First-principles data

When orthorhombic Sc₂SiGeO₇ (Imma) is calculated with SevenNet-l3i5 (machine-learned potential) (remark: doubtful: the cell and its end members may not have kept one structure), the alloy formation enthalpy from the Fd3̄m parent compounds Sc₂Si₂O₇ and Sc₂Ge₂O₇ is 1.560 meV/atom.

We ran HISS on rhombohedral In₃Se₄ (R3̄m) and found that its computed energy gap is 0.00 eV. Experimentally, In3Se4 (phase not stated) has an optical gap of 0.55 eV (approximate, self-doped n-type).

We ran optB88-vdW on Zr substituting for Hf (12-fold site) in Hf6VAs2 (P31m) (1 in 18) (remark: doubtful: it includes the strain energy of another functional's geometry) and found that its ΔE_sub is -0.03 eV.

When DyNiIn2 (Cmcm) is calculated with r2SCAN, the near-Fermi-level density of states (DOS, window half-width ≈ 0.2 eV) is 1.020 states/eV per atom, the DOS spin polarization near E_F is -59.84 % and the largest single-site spin moment (m_max) is 4.676 μB.

We ran HSEsol on a neutral missing O atom (v_O) in trigonal CsTiO₆I (P312) (27-atom cell) and found that its computed largest spacing between adjacent energy levels near the Fermi level is 3.527 eV and its computed HOMO-LUMO gap is 3.527 eV.

When Cd substituting for Mg in Mg2In9Bi (P4/mmm) (1 in 4) is calculated with r2SCAN, the near-Fermi-level density of states (DOS, window half-width ≈ 0.4 eV) is 0.412 states/eV per atom.

We ran HSE06 on the (100) facet of monoclinic Ta₂W₃Si₁₀ (C2/m) (12.5 Å film) and found that its work function Φ is 4.63 eV.

When a neutral Ta-on-Hf antisite defect (Ta_Hf) in trigonal HfTaSe₄ (P3̄m1) (36-atom cell) is calculated with r²SCAN+D3(BJ), the average outward displacement of the defect's nearest neighbors is -0.035 angstrom and the max. displacement of host atoms is 0.040 angstrom.

We ran SCAN+rVV10 on the (110) facet of monoclinic SrV₂O₆ (C2/m) (13.4 Å film) (remark: doubtful: the cells may differ in a second way, such as a distortion that only some of them made, so their differences needn't come from the stated change) and found that its electron affinity χ is 4.22 eV.

We ran HSE06 on monoclinic ordered Mg₀.₂Zn₀.₅Hg₀.₃S₀.₆Se₀.₄ (C2) and found that its alloy formation enthalpy from the I4̄m2 parent compounds MgZn₄S₃Se₂ and MgHg₄S₃Se₂ is 1.666 meV/atom.

When tetragonal NbV₅C₄ (P4/m) is calculated with LDA, the near-Fermi-level density of states (DOS, window half-width ≈ 0.4 eV) is 0.541 states/eV per atom and the alloy formation enthalpy from the P4/mbm parent compounds Nb₃C₂ and V₃C₂ is 98.38 meV/atom.

When Ga5SnP2As2Sb2 (P1) (close pair) is calculated with HSE06 (remark: doubtful: it includes the strain energy of another functional's geometry), the defect pairing energy (negative when pairing is favourable) is -0.313 eV.